DFT results

MGGAC run on GeH3Cl [Cmc21], at 1 GPa finished: electron effective mass = 0.59 m_e
r2SCAN run on Zn3Be2Se5 [R3m] finished: electron effective mass = 0.18 m_e
r2SCAN run on MgZn3Hg2Te6 [C2], +1.6% biaxial strain in the (001) plane, other dimensions held finished: electron effective mass = 0.08 m_e
r2SCAN+D3(BJ) run on C6H12N3OP [R3m], at 4 GPa finished: electron effective mass = 0.94 m_e
GAM run on MgGeTl2In2O8 [Cm] (remark: doubtful) finished: electron effective mass = 1.67 m_e
WC run on ordered Mg0.5Zn0.5CN2 [R-3m] finished: electron effective mass = 0.85 m_e
MS2 run on SrCuSF [P4/nmm] finished: electron effective mass = 0.35 m_e
HSE06 run on ScKTe2 [R-3m] finished: electron effective mass = 0.58 m_e
LDA run on ordered W0.75Mo0.25S2 [Imm2], at 8 GPa (remark: doubtful) finished: electron effective mass = 0.41 m_e
r2SCAN run on ordered Ca2Mg0.5Cd0.5PAs [Cm] finished: electron effective mass = 0.39 m_e
HISS run on ZrSn2SSe5 [P3m1] finished: electron effective mass = 0.42 m_e
r2SCAN+D3(BJ) run on C2As2F12N2Te4 [P21/c], at 2 GPa finished: electron effective mass = 1.54 m_e
r2SCAN run on zinc-blende GaN [F-43m], +0.8% uniaxial strain along [110] finished: electron effective mass = 0.17 m_e [experimental value: unstrained GaN (zincblende, F-43m): electron mass 0.15 m_e (band edge)]
rVV10 run on C12H14Cl4N4O2Pt [P-1], at 4.5 GPa finished: electron effective mass = 2.42 m_e
PBEsol run on Mn2SrF6 [P-31m] finished: electron effective mass = 0.53 m_e
GLLB-SC run on InVO4 [I41/a] finished: electron effective mass = 1.25 m_e
r2SCAN run on Zn2SnCd2Te5 [Cm], Cm ordered phase, 53% dissimilar pairs finished: electron effective mass = 0.74 m_e
r2SCAN run on SnBa3O4 [Pmm2] finished: electron effective mass = 0.47 m_e
rev-vdW-DF2 run on B3N2P [Fmm2] (remark: doubtful: the gap is so narrow that the bands may be inverted) finished: electron effective mass = 0.45 m_e
LDA+U run on C5FeO5 [C2/c], at 1 GPa finished: electron effective mass = 3.58 m_e
r2SCAN run on Mg2HgSeTe2 [C222] finished: electron effective mass = 0.11 m_e
TASK run on PbMg2SrTe4 [P2/m] finished: electron effective mass = 0.25 m_e
PBEsol run on VAg2PO6 [C2/m], (100)-plane biaxial strain: +2%, cell clamped out of plane (remark: doubtful) finished: electron effective mass = 4.07 m_e
mTASK run on cotunnite (PbCl2) [Pnma], +1.5% shear strain between [010] and [100] finished: electron effective mass = 0.90 m_e